Calculated properties

Formula & Symmetry & System & Functional & Remark & Seebeck coefficient at 900 K and a carrier concentration of 1e+18 cm⁻³ [uV/K] & Seebeck coefficient at 900 K and a carrier concentration of 1e+19 cm⁻³ [uV/K] & Seebeck coefficient at 900 K and a carrier concentration of 1e+20 cm⁻³ [uV/K] & Seebeck coefficient at 900 K and a carrier concentration of 1e+21 cm⁻³ [uV/K] \\
\hline
La₃CuSiS₇ & P6₃, no. 173 & hole carriers & r2SCAN with spin–orbit coupling & - & 790 & 591 & 393 & 202 \\
CaCO₃-IIIb & - & conduction-band electrons & r2SCAN with spin–orbit coupling & - & -801 & -602 & -404 & -210 \\
Ba₄Nb₂WO₁₂ & R3m, no. 160 & hole carriers & HSE06 with spin–orbit coupling & The holes are so heavy that they may hop rather than move in bands, which the calculation assumes & 854 & 656 & 457 & 256 \\
YBiO₄ & I4₁/a, no. 88 & hole carriers & r2SCAN with spin–orbit coupling & The undoped crystal's own electrons and holes change the coefficient by 10 μV/K or more up to 10¹⁸ per cm³ at 900 K, and the second set's often at heavier doping and lower temperature too. Those values hang on the gap, and on giving electrons and holes the same relaxation time. r2SCAN usually makes a gap too narrow. HSE06 gives these bands a gap of 2.52 eV & 860 & 698 & 500 & 300 \\